1. galena (PbS): HSEsol calculated band gap 0.64 eV [expt.: band gap 0.4 eV (298 K)]
2. wurtzite BN, ε = +3% along [0001], all other strain components zero: GW (G0W0@PBE) calculated band gap 6.85 eV [expt.: unstrained BN (hexagonal, P63/mmc): band gap 5.95 eV]